First-principles data

- AuAg(112̄0) slab (space group P6̄m2), d_slab = 10.1 Å: GGA-PBE work function 4.54 eV
- ZrVNi₄(100) slab (space group C2/m), d_slab = 7.8 Å: GGA-PBEsol work function 4.84 eV
- Mn₂Fe₃, (001)-oriented film, film thickness ~13 Å, {310}-oriented with respect to the parent cubic axes, Pd in place of the outermost Mn: GGA-PBEsol work function 4.66 eV
- ordered PdTe₀.₅S₁.₅(001) slab (space group P2₁), d_slab = 18.6 Å: optB88-vdW (remark: doubtful: the cells may differ in a second way, such as a distortion that only some of them made, so their differences needn't come from the stated change) work function 4.74 eV
- LiAg(001) slab (space group I4₁/amd), d_slab = 6.0 Å: PBE+D4 work function 3.29 eV
- KFeSe₂(001) slab (space group C2/c), d_slab = 10.4 Å: LDA (remark: not the ground state) work function 4.60 eV
- Ni₂GaAs(100) slab (space group Pmn2₁), d_slab = 5.1 Å: GGA-PBE work function 4.67 eV
- rutile VO₂(100) slab, d_slab = 6.9 Å: GGA-PBE work function 5.79 eV [experiment: VO2 (P21/c): work function 4.81 eV]
- PdNiSi₂(010) slab (space group Pmc2₁), d_slab = 17.5 Å: GGA-PBE work function 4.28 eV
- Ta(110) slab (space group Im3̄m), d_slab = 13.9 Å: GGA-PBEsol work function 4.84 eV [experiment: work function 4.8 eV (bcc, single crystal, (110) face, thermionic emission)]
- PdNiSi(112̄0) slab (space group P3m1), d_slab = 4.0 Å: r²SCAN work function 4.60 eV
- HfNbC₂(112̄0) slab (space group R3̄m), d_slab = 8.0 Å: GGA-PBEsol work function 3.74 eV
- BeTiB(112̄0) slab (space group P6̄m2), d_slab = 9.8 Å: rSCAN work function 4.41 eV
- PdPtGe₂(100) slab (space group Pmn2₁), d_slab = 3.6 Å: GGA-PBE work function 4.86 eV
- MoP₄(001) slab (space group C2/c), d_slab = 10.8 Å: GGA-PBEsol work function 4.90 eV
- rock salt TiN(001) slab (space group Fm3̄m), d_slab = 6.3 Å: GGA-PBEsol work function 2.96 eV [experiment: TiN (Fm-3m): work function 3.75 eV]
- Ti₂TaWN₂(110) slab (space group P4mm), d_slab = 8.6 Å: GGA-PBEsol work function 3.84 eV
- NbW2S4Se2 (space group Cm), sheet, 1 layer: r2SCAN+rVV10+SOC (remark: doubtful) work function 5.92 eV
- ordered W₀.₈Mo₀.₂(0001) slab (space group R3̄m), d_slab = 13.7 Å: GGA-PBE work function 4.18 eV
- MoGeSi(110) slab (space group I4mm), d_slab = 4.6 Å: PBE+D2 work function 4.22 eV
- TiSi(100) slab (space group Cmmm), d_slab = 7.2 Å: LDA work function 4.14 eV
- YScIn₂N₄(010) slab (space group C2/m), d_slab = 5.0 Å: GGA-PBEsol work function 3.84 eV
- MnBi, (10-10) film, about 11 Å thick, with As for the outermost Bi: GGA-PBE work function 4.54 eV
- InSb₃Te₆, phosphorus-for-tellurium substitution (site 5 of 6) in a sheet, 16.7% P doping: r²SCAN (remark: doubtful) work function 5.15 eV